Computed values

Crystal  Symmetry  Theory  Remark  ΔH_mix relative to Ti4CrN4 (I4/m) and Hf4CrN4 (I4/m) [meV atom⁻¹]
Hf3TiCrN4  Cm  HSE03  doubtful: it includes the strain energy of another functional's geometry  16.32